Calculated properties

We ran HSE06 on defect complex of an oxygen vacancy and an added fluorine atom near the a-SiO₂/a-InGaZnO₄ heterointerface (model 2) (1.7 angstroms inside the SiO₂ (amorphous) from interface 1) (remark: one site in one model; one charge is only metastable; a nearby site is lower; a lower state of another sort isn't counted; includes a wider rearrangement of the stack; this method missed its lab check) and found that its transition level above valence band of amorphous InGaZnO4 (+1/-1) is 2.73 eV.